formula & symmetry & case & method & result \\
\hline
Ta₂LuYO₈ & P2, No. 3 & hafnium at the tantalum position (Hf_Ta) (site 2 of 2), 1 out of 4 & r²SCAN & a-axis lattice constant 5.128 Å; unit-cell parameter b 5.404 Å; unit-cell edge length c 5.281 Å; mean dopant–neighbour distance over the 6 closest atoms 2.096 Å; relative change in volume per atom 0.015 % \\
Mg2H2O3 & P-3m1 & P substituting for O (6-fold site), 1 in 12 & r²SCAN+D3(BJ) & a-axis lattice constant 3.134 Å; unit-cell edge length c 7.526 Å; mean dopant–neighbour distance over the 6 closest atoms 2.359 Å; relative change in volume per atom 11.31 % \\
SnGeSSe₃ & - & nanosheet & GGA-PBEsol & a-axis lattice constant 3.652 Å; unit-cell parameter b 6.327 Å; average nearest-neighbor distance 2.527 Å; geometric thickness (center to center of the outermost atoms) 3.097 Å; average nearest-neighbor distance around Sn (CN = 6) 2.646 Å; average nearest-neighbor distance around Ge (CN = 6) 2.550 Å \\
NbSi₃C₄ & P3m1, No. 156 & - & r²SCAN & a-axis lattice constant 3.147 Å; unit-cell edge length c 10.59 Å \\